When BeCdGe2P4(103) (I-4, no. 82) is calculated with DFT (r2SCAN) (remark: may be polar), the specific surface energy is 0.87 J m-2.

We ran DFT (r2SCAN) on the (110) surface of ZrZn8Ge3Si4P16 (I-4) and found that its specific surface energy is 1.22 J m-2.

We ran DFT (r2SCAN) on Ru2Ge(010) (Pnma, no. 62) and found that its specific surface energy is 2.02 J m-2.

When GdMoO4Cl(31-1) (C2/m, no. 12) is calculated with DFT (r2SCAN), the specific surface energy is 0.45 J m-2.